When intermetallic VNi9In2 (space group P4/mmm, #123) is calculated with DFT-r2SCAN, the Drude plasma frequency is 2.45 eV, the root-mean-square Fermi velocity is 2.26 ×10⁵ m/s, the ρ0λ product is 22.5 ×10⁻¹⁶ Ω m², the minimum unscreened plasma frequency is 2.10 eV, the ħω_p (max) is 2.61 eV and the ρλ along the most favorable axis is 20.7 ×10⁻¹⁶ Ω m².
We ran DFT-r2SCAN on intermetallic Sr2MgAu4Al3 (space group P-4m2, #115) and found that its electronic density of states at the Fermi level N(EF) is 0.54 per eV per atom.
When the palladium rhodium titanium selenide PdRhTiSe4 (space group Cm, #8) is calculated with DFT-r2SCAN, the ε′(633 nm) is 1.6 and the imaginary part of the dielectric function at 633 nm is 15.
We ran r²SCAN+rVV10 on Rb2SeCl6 (space group Fm-3m, #225) and found that its K/G is 1.77, its longitudinal sound velocity vL is 3.25 km s⁻¹, its shear wave velocity is 1.84 km s⁻¹, its average elastic wave velocity vm is 2.05 km s⁻¹, its ΘD is 203 K and its κph,min is 0.43 W/(m K).